First-principles data

Task: estimate the r2SCAN+rVV10 result for the hexagonal niobium diboride (10-11)/hexagonal tungsten diselenide (0001) interface (remark: this method failed a lab check: work of separation).
Answer: work of separation 0.651 J/m²